First-principles data

r2SCAN predicts that a neutral C-site vacancy in Zr2AlC MAX phase [P6_3/mmc] (32-atom host supercell, chemical potentials taken from the elemental phases) has a ΔE_f of 3.2 eV.
r2SCAN gives a sheet of vanadium diselenide [P-3m1] (1L) (remark: not the ground state) a D(E) averaged from about 0.2 eV below to about 0.2 eV above E_F of 0.446 states/eV per atom, a spin polarization near the Fermi level of 38.12 % and a largest on-site spin moment of 1.168 μB.
HSE06@PBE gives a neutral Ga-on-Al antisite defect (next to 1 As and 3 P) in Al2Ga4P3As3 [P1] (36-site supercell) a computed widest DOS gap near the Fermi level E_F of 2.170 eV and a computed HOMO-LUMO energy gap ΔE_HL of 2.170 eV.
LDA predicts that a neutral Ga interstitial in ScGa2AlN4 [P-42m] (32-atom cell) has a net μ_spin per cell of 0.927 μB and a largest on-site spin moment of 0.151 μB.